Simulation summary

[r2SCAN on HSE06 geometries] wurtzite GaN (space group P6₃mc), In-Mg pair (In_Ga–Mg_Ga), charge 0, spin 1/2, about C1 symmetry, nucleus: Ga with 4 N at 1.91 to 1.96 Å, 1.91 Å from the atom with the most spin, the 3rd highest in isotropic coupling's size of 3 such (remark: may not be the lowest state of this charge; the cell is far too small for this state; sensitive to the k-mesh; the isotropic part lacks core polarization; in a test radical the isotropic part was over 25% off the all-electron value): isotropic ⁶⁹Ga hyperfine coupling a = -28.9 MHz, axial ⁶⁹Ga hyperfine coupling b (A∥ = a + 2b) = -0.55 MHz
[r2SCAN on HSE06 geometries] beta-Ga₂O₃, N-Ga pair (N_O–Gaᵢ), charge +1, spin 1/2, on the O site with 3 Ga at a mean 1.87 Å, about Cs symmetry, nucleus: Ga with 4 O at 1.85 to 2.14 Å and 1 Ga at 2.52 Å, part of the defect, 2.52 Å from the atom with the most spin (remark: this charge is never the stable one; the isotropic part lacks core polarization; in a test radical the isotropic part was over 25% off the all-electron value): isotropic ⁶⁹Ga hyperfine coupling a = 1155 MHz, axial ⁶⁹Ga hyperfine coupling b (A∥ = a + 2b) = 50.9 MHz
[r2SCAN on HSE06 geometries] zinc-blende GaAs, Ga-O pair (Ga_As–O_As), charge 0, spin 1/2, about C1 symmetry, nucleus: Ga with 3 As at 2.44 to 2.49 Å and 1 Ga at 2.50 Å, 2.5 Å from the atom with the most spin (remark: the isotropic part lacks core polarization; in a test radical the isotropic part was over 25% off the all-electron value): isotropic ⁶⁹Ga hyperfine coupling a = 408 MHz, axial ⁶⁹Ga hyperfine coupling b (A∥ = a + 2b) = 58.0 MHz